DFT (r2SCAN) predicts that a (100)-oriented surface of rock-salt CrN (Fm-3m, No. 225) has a specific surface energy of 1.77 J m-2.

DFT (r2SCAN) gives the (30-2) surface of Li6Mn2ON2S (Pc) (remark: may be polar) a specific surface energy of 1.00 J m-2.

DFT (r2SCAN) gives a (210)-oriented surface of rock-salt BrLi a specific surface energy of 0.23 J m-2.

DFT (r2SCAN) predicts that a (11-2)-oriented surface of Au3PdTi (Cm, No. 8) has a specific surface energy of 1.48 J m-2.

DFT (r2SCAN) predicts that the (0001) surface of NaSrI3 (R-3) has a specific surface energy of 0.06 J m-2.

DFT (r2SCAN) gives a (001)-oriented surface of BaMgS2 (Pnma, No. 62) a specific surface energy of 0.57 J m-2.

r2SCAN+rVV10 gives a (0001)-oriented surface of Ba5Sb3 (P63/mcm, No. 193) (remark: may be polar) a specific surface energy of 0.56 J m-2.

DFT (r2SCAN) predicts that the (01-12) surface of CsMg(BF4)3 (R-3) has a specific surface energy of 0.16 J m-2.

DFT (r2SCAN) predicts that a (103)-oriented surface of GeSc3Se2 (Immm, No. 71) has a specific surface energy of 0.68 J m-2.

DFT (r2SCAN) gives the (10-10) surface of AgCrS2 (P63mc) a specific surface energy of 0.59 J m-2.

DFT (PBEsol) predicts that a (101)-oriented surface of ordered FeAs0.5P0.5 (P21/m, No. 11) has a specific surface energy of 1.63 J m-2.

DFT (r2SCAN) gives the (20-21) surface of HfMnSi (P-62m) a specific surface energy of 2.11 J m-2.

DFT (r2SCAN) gives a (101)-oriented surface of Ga2InMn12V9 (I4/mmm, No. 139) a specific surface energy of 2.01 J m-2.

DFT (r2SCAN) gives a (111)-oriented surface of Mg2O4Si (Pbam, No. 55) a specific surface energy of 1.15 J m-2.

DFT (r2SCAN) predicts that a (001)-oriented surface of D022 Pt3Ta has a specific surface energy of 2.08 J m-2.

DFT (r2SCAN) predicts that a (312)-oriented surface of CCl3Cs4NO (I4mm, No. 107) has a specific surface energy of 0.15 J m-2.

r2SCAN+U gives a (001)-oriented surface of Mg2O3V (Ibam, No. 72) a specific surface energy of 1.19 J m-2.

DFT (r2SCAN) gives the (10-12) surface of SrHgSn (P63mc) a specific surface energy of 0.61 J m-2.

r2SCAN+rVV10 predicts that a (100)-oriented surface of InSe (P42/m, No. 84) has a specific surface energy of 0.32 J m-2.

DFT (r2SCAN) predicts that a (110)-oriented surface of C4Mn4Y (I4/m, No. 87) has a specific surface energy of 2.02 J m-2.

DFT (r2SCAN) predicts that a (110)-oriented surface of beta-Ag3O4V has a specific surface energy of 0.46 J m-2.

DFT (r2SCAN) gives a (100)-oriented surface of FePd6Pt (Fm-3m, No. 225) a specific surface energy of 1.84 J m-2.

DFT (PBEsol) predicts that the (311) surface of Sc4MgMn (F-43m) (no spin) has a specific surface energy of 1.16 J m-2.

DFT (r2SCAN) predicts that the (011) surface of SnNbO3F (Pna21) has a specific surface energy of 0.53 J m-2.